Be3Hg2ZnS6 (P3m1), -2.4% (0001) biaxial strain by DFT-r2SCAN => strain normal to the (0001) plane 1.173 %
anti-CdCl2-type diyttrium carbide, -1.6% (0001) biaxial strain by DFT-r2SCAN => strain normal to the (0001) plane 0.609 %
Sn6SiC (P3m1), +0.75% (0001) biaxial strain by DFT-r2SCAN => strain normal to the (0001) plane -0.357 %
ordered Mg0.2Cd0.2Zn0.6S (R3m), +2% (0001) biaxial strain by DFT-r2SCAN => strain normal to the (0001) plane -1.336 %
AlBNP (P3m1), +0.75% (0001) biaxial strain by DFT-r2SCAN => strain normal to the (0001) plane -0.213 %
Li4RaSb2 (R-3m), -0.5% (0001) biaxial strain by DFT-HSE06 => strain normal to the (0001) plane 0.121 %